First-principles data

Rh/Ru(0001) at +1.5% strain, 220 °C / RPBE harmonic vibrations / C-O bond stretching frequency of CO in the on-top position 2019 1/cm
Ni3Ag/Ni(111) system at a strain of +2% and a temperature of 277 °C / RPBE harmonic vibrations / C-O bond stretching frequency of CO in the on-top position 2013 1/cm